Simulation summary

TiW [P2_1/m] by DFT (r2SCAN) => atomic volume 16 Å^3/atom
AlInGa2O4F4 [Amm2] by SevenNet-0 (machine-learned potential) => atomic volume 13 Å^3/atom
Au5In [P-62m] by DFT (PBEsol) => atomic volume 18 Å^3/atom
MgCeSn [I4/mmm] by DFT (r2SCAN) => atomic volume 27 Å^3/atom